Cd3ZnS3Se [P3m1], neutral S vacancy (site 3 of 3), 32-atom cell by PBE -> mean radial displacement of the defect's first coordination shell (positive outward) -0.212 Å, maximum host-atom displacement 0.461 Å
orthorhombic W2CuAl5 [Cmmm, no. 65], point defect Cr(W) (next to 12 Al), under +1.6% of biaxial strain in the (110) plane, 25% Cr by PBE -> density of states within about 0.4 eV of the Fermi energy 0.277 states/eV per atom, spin polarisation near the Fermi level 14.45 %, cell spin magnetic moment 0.182 Bohr magnetons, maximum local spin moment 0.305 Bohr magnetons
NiAs-type TiAs, point defect Cr(Ti), under -0.8% of biaxial strain in the (0001) plane, 1 in 18 by r²SCAN -> density of states within about 0.4 eV of the Fermi energy 0.699 states/eV per atom, spin polarisation near the Fermi level 0.03 %, maximum local spin moment 2.824 Bohr magnetons
SnSeS, (110)-oriented film, about 8 Å thick ({100} on the underlying cubic axes), with Te for the outermost S by HSE06@PBE -> calculated VBM–CBM gap 0.95 eV
monoclinic Co2InSb (100) [P2_1, no. 4], 4.9 Å film by PET-OMat-S (machine-learned potential) (remark: doubtful) -> surface energy 0.44 J/m²
ZnS, (110)-oriented film, about 10 Å thick, with O for the outermost S by PBEsol -> average nearest-neighbor distance 2.115 Å, geometric thickness (center to center of the outermost atoms) 6.628 Å, separation between a replacement atom and the closest atom in the rest of the thin film 1.955 Å
orthorhombic TaW2 (010) [Fmmm, no. 69], 9.2 Å film by EAM (force field) -> surface energy 2.35 J/m²
monoclinic Hf2N2O (100) [C2/m, no. 12], 17.8 Å film by PBEsol -> electron affinity 2.96 eV